| Formula | Symmetry | Method | Result |
|---|---|---|---|
| La₇Ir₃ | P6₃mc | r2SCAN meta-GGA | interband imaginary permittivity ε″ at 0.5 eV 102; interband imaginary permittivity ε″ at 0.75 eV 59; interband imaginary permittivity ε″ at 1 eV 43; interband imaginary permittivity ε″ at 1.25 eV 33; interband imaginary permittivity ε″ at 1.5 eV 25; interband imaginary permittivity ε″ at 2 eV 15 |
| Sr3Pd2As3 | Cmcm | r²SCAN+rVV10 | interband imaginary permittivity ε″ at 3 eV 10; interband imaginary permittivity ε″ at 5 eV 6.0 |
| Hf₂TiAl | P4/mmm | r2SCAN meta-GGA | interband imaginary permittivity ε″ at 3 eV 13; interband imaginary permittivity ε″ at 5 eV 7.2 |
| Mo₂GaB | P6₃/mmc | r2SCAN meta-GGA | interband imaginary permittivity ε″ at 3 eV 17; interband imaginary permittivity ε″ at 5 eV 12 |
| TiTa5C6 | C2/m | r2SCAN meta-GGA | interband imaginary permittivity ε″ at 0.5 eV 24; interband imaginary permittivity ε″ at 0.75 eV 11; interband imaginary permittivity ε″ at 1 eV 11; interband imaginary permittivity ε″ at 1.25 eV 9.0; interband imaginary permittivity ε″ at 1.5 eV 8.4; interband imaginary permittivity ε″ at 2 eV 7.7 |
| Y₂Ni₃RhSi₄ | P-4m2 | r2SCAN meta-GGA | interband imaginary permittivity ε″ at 0.5 eV 35; interband imaginary permittivity ε″ at 0.75 eV 31; interband imaginary permittivity ε″ at 1 eV 26; interband imaginary permittivity ε″ at 1.25 eV 22; interband imaginary permittivity ε″ at 1.5 eV 19; interband imaginary permittivity ε″ at 2 eV 14 |
| BaRh₃Si₂ | Imma | r2SCAN meta-GGA | interband imaginary permittivity ε″ at 3 eV 10; interband imaginary permittivity ε″ at 5 eV 6.9 |
| Sc₅PdZn₄ | P4/mmm | r2SCAN meta-GGA | interband imaginary permittivity ε″ at 0.5 eV 20; interband imaginary permittivity ε″ at 0.75 eV 16; interband imaginary permittivity ε″ at 1 eV 18; interband imaginary permittivity ε″ at 1.25 eV 15; interband imaginary permittivity ε″ at 1.5 eV 17; interband imaginary permittivity ε″ at 2 eV 13 |
| YZr₃Al₈ | P3m1 | r2SCAN meta-GGA | interband imaginary permittivity ε″ at 3 eV 20; interband imaginary permittivity ε″ at 5 eV 11 |
| VW₇ | P4/mmm | r2SCAN meta-GGA | interband imaginary permittivity ε″ at 3 eV 20; interband imaginary permittivity ε″ at 5 eV 24 |
| Ca₂YAg₂ | P4/mbm | r2SCAN meta-GGA | interband imaginary permittivity ε″ at 0.5 eV 77; interband imaginary permittivity ε″ at 0.75 eV 50; interband imaginary permittivity ε″ at 1 eV 39; interband imaginary permittivity ε″ at 1.25 eV 28; interband imaginary permittivity ε″ at 1.5 eV 22; interband imaginary permittivity ε″ at 2 eV 11 |
| La₂PdCu₅ | Cmcm | r2SCAN meta-GGA | interband imaginary permittivity ε″ at 3 eV 12; interband imaginary permittivity ε″ at 5 eV 5.8 |
| Ir₆GaAl₅ | Cmmm | r2SCAN meta-GGA | interband imaginary permittivity ε″ at 0.5 eV 17; interband imaginary permittivity ε″ at 0.75 eV 27; interband imaginary permittivity ε″ at 1 eV 28; interband imaginary permittivity ε″ at 1.25 eV 24; interband imaginary permittivity ε″ at 1.5 eV 20; interband imaginary permittivity ε″ at 2 eV 14 |
| ScAuGa | P-6m2 | r2SCAN meta-GGA | interband imaginary permittivity ε″ at 0.5 eV 33; interband imaginary permittivity ε″ at 0.75 eV 28; interband imaginary permittivity ε″ at 1 eV 29; interband imaginary permittivity ε″ at 1.25 eV 23; interband imaginary permittivity ε″ at 1.5 eV 22; interband imaginary permittivity ε″ at 2 eV 20 |
| Ag2Zn3Al2 | C2/m | r2SCAN meta-GGA | interband imaginary permittivity ε″ at 3 eV 10; interband imaginary permittivity ε″ at 5 eV 2.6 |
| Sc₂MgPd₄Al | R-3m | r2SCAN meta-GGA | interband imaginary permittivity ε″ at 0.5 eV 57; interband imaginary permittivity ε″ at 0.75 eV 48; interband imaginary permittivity ε″ at 1 eV 26; interband imaginary permittivity ε″ at 1.25 eV 9.7; interband imaginary permittivity ε″ at 1.5 eV 4.8; interband imaginary permittivity ε″ at 2 eV 6.1 |
| Mg₁₀Ag₃Ga₃ | P-62m | r2SCAN meta-GGA | interband imaginary permittivity ε″ at 0.5 eV 107; interband imaginary permittivity ε″ at 0.75 eV 100; interband imaginary permittivity ε″ at 1 eV 78; interband imaginary permittivity ε″ at 1.25 eV 59; interband imaginary permittivity ε″ at 1.5 eV 48; interband imaginary permittivity ε″ at 2 eV 22 |
| filled skutterudite SrRu₄Sb₁₂ | - | r2SCAN meta-GGA | interband imaginary permittivity ε″ at 3 eV 25; interband imaginary permittivity ε″ at 5 eV 10 |
| Y2NiPd | Pmc21 | r2SCAN meta-GGA | interband imaginary permittivity ε″ at 0.5 eV 44; interband imaginary permittivity ε″ at 0.75 eV 49; interband imaginary permittivity ε″ at 1 eV 33; interband imaginary permittivity ε″ at 1.25 eV 28; interband imaginary permittivity ε″ at 1.5 eV 23; interband imaginary permittivity ε″ at 2 eV 18 |
| ReTcO₆ | Fm-3m | r2SCAN meta-GGA | interband imaginary permittivity ε″ at 3 eV 10; interband imaginary permittivity ε″ at 5 eV 2.1 |
| ErFe₄B | P6/mmm | r2SCAN meta-GGA | interband imaginary permittivity ε″ at 0.5 eV 61; interband imaginary permittivity ε″ at 0.75 eV 42; interband imaginary permittivity ε″ at 1 eV 39; interband imaginary permittivity ε″ at 1.25 eV 34; interband imaginary permittivity ε″ at 1.5 eV 29; interband imaginary permittivity ε″ at 2 eV 22 |
| ZrPd9Au2 | P4/mmm | r2SCAN meta-GGA | interband imaginary permittivity ε″ at 0.5 eV 91; interband imaginary permittivity ε″ at 0.75 eV 64; interband imaginary permittivity ε″ at 1 eV 52; interband imaginary permittivity ε″ at 1.25 eV 35; interband imaginary permittivity ε″ at 1.5 eV 27; interband imaginary permittivity ε″ at 2 eV 19 |
| Ni₂RhPd | I4/mmm | r2SCAN meta-GGA | interband imaginary permittivity ε″ at 3 eV 12; interband imaginary permittivity ε″ at 5 eV 4.7 |
| BaAg₂Ga₅ | Immm | r2SCAN meta-GGA | interband imaginary permittivity ε″ at 3 eV 11; interband imaginary permittivity ε″ at 5 eV 4.7 |